DFT results

| Crystal | Case | Method | Remark | Total electron-impact ionization cross section at 100 eV [Å²] | Total electron-impact ionization cross section at 200 eV [Å²] | Total electron-impact ionization cross section at 500 eV [Å²] | Total electron-impact ionization cross section at 1000 eV [Å²] |
|---|---|---|---|---|---|---|---|
| gaseous PbCl3 | name: lead trichloride | binary-encounter-Bethe (BEB) theory on Hartree-Fock orbitals with an ωB97M-V threshold | not checked against measurements; too low, as an outer core shell is left out | 12.0 | 9.16 | 5.19 | 3.09 |
| gaseous NbCl5(PH3) | name: pentachloro(phosphine)niobium | binary-encounter-Bethe (BEB) theory on Hartree-Fock orbitals with an ωB97M-V threshold | not checked against measurements; Hartree-Fock's electronic state may differ from DFT's | 22.1 | 17.2 | 9.90 | 5.95 |
| gaseous InCl3(NMe3) | name: trichloro(trimethylamine)indium | binary-encounter-Bethe (BEB) theory on Hartree-Fock orbitals with an ωB97M-V threshold | not checked against measurements | 22.1 | 17.7 | 10.5 | 6.39 |
| gaseous WF6(PMe3) | name: hexafluoro(trimethylphosphine)tungsten | binary-encounter-Bethe (BEB) theory on Hartree-Fock orbitals with an ωB97M-V threshold | not checked against measurements; Hartree-Fock's electronic state may differ from DFT's | 19.1 | 16.9 | 10.8 | 6.76 |
| gaseous HNCO | name: isocyanic acid | binary-encounter-Bethe (BEB) theory on Hartree-Fock orbitals with an ωB97M-V threshold | not checked against measurements | 4.53 | 3.89 | 2.43 | 1.51 |
| gaseous Si2H5Cl | name: chlorodisilane | binary-encounter-Bethe (BEB) theory on Hartree-Fock orbitals with an ωB97M-V threshold | not checked against measurements | 10.5 | 7.86 | 4.39 | 2.60 |
| gaseous MgMeCl | name: chloro(methyl)magnesium | binary-encounter-Bethe (BEB) theory on Hartree-Fock orbitals with an ωB97M-V threshold | not checked against measurements | 8.58 | 6.47 | 3.64 | 2.17 |
| gaseous OBr2 | name: oxygen dibromide | binary-encounter-Bethe (BEB) theory on Hartree-Fock orbitals with an ωB97M-V threshold | not checked against measurements | 8.59 | 6.72 | 3.90 | 2.35 |